Calculated properties

* uncovered TiN(100) compared with amorphous SiO₂ having an OH density of 4.1 nm⁻², initial uptake of tricarbonyl(trimethylenemethane)ruthenium after the inhibitor hexafluoroacetylacetone (enol) (100 Pa; a layer with a one-molecule gap in each cell wherever it stays), precursor partial pressure 10 Pa: transition-state theory on optB88-vdW//r2SCAN+rVV10 (no better than guessing on published processes) (remark: r2SCAN+rVV10 missed its lab check on sticking probabilities; first steps on ideal surfaces, not a film's selectivity; one patch of a glass that a learned potential made; the limits are for a further step that takes 1 s or no time; the reference surface relaxed to a lower form; the slab has a lower form; this approach missed its lab check on selectivity; uptake on TiN(100) is rough) lower bound on log₁₀(r_TiN(100)/r_SiO₂) at 150 °C -17.3, lower bound on log₁₀(r_TiN(100)/r_SiO₂) at 250 °C -16.4, lower bound on log₁₀(r_TiN(100)/r_SiO₂) at 350 °C -15.7, upper limit of the base-10 logarithm of the uptake rate on TiN(100) relative to SiO₂ at 150 °C -10.0, upper limit of the base-10 logarithm of the uptake rate on TiN(100) relative to SiO₂ at 250 °C -6.1, upper limit of the base-10 logarithm of the uptake rate on TiN(100) relative to SiO₂ at 350 °C -3.2